formula; functional; remark; shortest bond from adsorbate Mo to surface Mo [Å]; shortest bond from adsorbate C to surface Mo [Å]; shortest bond from adsorbate O to surface Mo [Å]; longest C-C bond length within the adsorbate [Å]; longest Mo-C bond length within the adsorbate [Å]; C-O bond length within the adsorbate [Å]
MoCp(CO) adsorbed on Mo(110); rev-vdW-DF2; close to its periodic image, so may depend on the cell's size; 2.44; 2.14; 2.09; 1.51; 2.44; 1.32